DFT results

hexagonal CsAlF4 in #189 was studied in DFT-r2SCAN, where its main component Vzz of the EFG tensor at Cs equals -4.15 ×10²¹ V/m², its EFG asymmetry parameter η at the Cs site equals 0.91, its magnitude of e²qQ/h at the Cs site equals 0.344 MHz, its highest zero-field quadrupole resonance frequency of the Cs nuclei equals 0.067 MHz, its main component Vzz of the EFG tensor at Al equals 1.83 ×10²¹ V/m² and its EFG asymmetry parameter η at the Al site equals 0.23. Within DFT-r2SCAN, orthorhombic La2GaSi3 in #25 is found to have a main component Vzz of the EFG tensor at Ga of -2.70 ×10²¹ V/m², an EFG asymmetry parameter η at the Ga site of 0.02, a magnitude of e²qQ/h at the Ga site of 11.2 MHz and a highest zero-field quadrupole resonance frequency of the Ga nuclei of 5.59 MHz.